First-principles data

Pd on Ga's site in GaAl3P4 (space group P-43m) (an ordered alloy) was studied in DD-RSH-CAM, where its d_min(Pd–P), q = -2 equals 2.38 angstrom and its off-center displacement of Pd (charge state -2) equals 0.02 angstrom.